DFT results

## rhombohedral HgZn₅S₄Te₂ (space group R3, no. 146)
PBEsol results
lattice constant a: 6.935 Å
lattice constant c: 19.78 Å